Computed values

P6_3mc ZnO with a substitutional P_Zn concentration of 5.9×10²⁰ cm⁻³ (1.39% of Zn sites), periodic impurity array (q = 0), undoped r2SCAN latt. params., site sym. 3m by r2SCAN meta-GGA (remark: not checked against measurements) -> mean nearest-neighbor distance of P 1.568 Å, shortest nearest-neighbor distance of P 1.568 Å, longest nearest-neighbor distance of P 1.569 Å, displacement of P from the lattice site 0.02 Å, mean nearest-neighbor distance of the replaced atom in the undoped host 1.973 Å, mean linear lattice strain if the cell were freed 0.234 %